First-principles data

r2SCAN run on tetragonal TaVPd (P4/nmm) finished: colour CIELAB (L*) = 80, colour CIELAB (a*) = 0.00, colour CIELAB (b*) = 1, colour CIELAB (C*) = 1